Calculated properties

Ni4AlSi3 [P-6m2], (0001) surface, no spin / DFT (r2SCAN) / γ_surf: 1.42 J m-2
LiFeGeO4 [No. 7] / r2SCAN+U / volume per atom: 13.0 Å³ per atom
NdFeTe3 [No. 129] / r2SCAN+rVV10 / D_calc: 6.72 g cm⁻³ / decomposition energy (negative if stable): 91 meV/atom / electronic DOS g(EF): 0.23 per eV per atom
CuGaP [No. 38], NSP calculation / r2SCAN+rVV10 / formation energy: -0.32 eV/atom
Ba2MnAlN3 [No. 2] / DFT (r2SCAN) / maximum magnetic moment on an individual atom: 3.64 μ_B / magnetization: 0.00 T / energy by which FM order is favored over the best competing order: -242 meV per magnetic atom
BiCdO2Br [No. 107] / r2SCAN+rVV10 / volume per atom: 18.7 Å³ per atom
HgReCl6 [No. 163] / r2SCAN+rVV10 / maximum magnetic moment on an individual atom: 1.75 μ_B / magnetization: 0.00 T / energy by which FM order is favored over the best competing order: -40 meV per magnetic atom
Cr3Ir4MoO20(1 0 1) surface [No. 1] / DFT (r2SCAN) / γ_surf: 0.95 J m-2
CaYPTe [R3m] / r2SCAN+rVV10 / bulk modulus B: 61 GPa
AlMo4N5 [No. 186] / DFT (r2SCAN) / total magnetic moment per atom: 0.00 μ_B/atom
PdCu4 [No. 84] / DFT (r2SCAN) / formation energy: -0.07 eV/atom
CrRhSn2 [No. 166] / DFT (r2SCAN) / D_calc: 8.49 g cm⁻³ / decomposition energy (negative if stable): 34 meV/atom / cohesion energy: 4.13 eV/atom / electronic DOS g(EF): 0.29 per eV per atom
La3Rh2Pt [No. 193] / DFT (r2SCAN) / calculated band-gap energy: 0.00 eV
copper metaborate CuB2O4 / r2SCAN+U+rVV10 / modulus of rigidity: 115 GPa / elastic modulus (E): 288 GPa
La3MoS6 [No. 26] / r2SCAN+rVV10 / calculated minimum direct band gap: 0.62 eV
Mg2AlCr3O6(CO3)2 [R3] / DFT (r2SCAN) / D_calc: 3.87 g cm⁻³ / cohesion energy: 5.65 eV/atom
ruthenium(VI) oxide [No. 71] / r2SCAN+rVV10 / maximum magnetic moment on an individual atom: 1.04 μ_B / magnetization: 0.09 T / absolute spin polarisation at the Fermi level: 43 %
Sr5C2Te [No. 8] / DFT (r2SCAN) / D_calc: 3.23 g cm⁻³ / decomposition energy (negative if stable): 149 meV/atom / cohesion energy: 3.74 eV/atom / electronic DOS g(EF): 0.10 per eV per atom
Y2Rh3AuHg2 [No. 47] / r2SCAN+rVV10 / formation energy: -0.61 eV/atom
Bi2AlO5 [No. 2] / r2SCAN+rVV10 / formation energy: -1.87 eV/atom
strontium metaphosphate [No. 4] / r2SCAN+rVV10 / modulus of rigidity: 23 GPa / elastic modulus (E): 61 GPa
HfRu2Te6 [No. 6] / r2SCAN+rVV10 / D_calc: 8.36 g cm⁻³ / decomposition energy (negative if stable): 35 meV/atom / cohesion energy: 4.47 eV/atom / electronic DOS g(EF): 0.10 per eV per atom
Cs2TlGaO4 [No. 82] / hybrid DFT (HSE06) / calculated minimum direct band gap: 2.94 eV / calculated band gap with SOC: 2.93 eV
SrW5Ge3 [P-1] / DFT (r2SCAN) / volume per atom: 19.2 Å³ per atom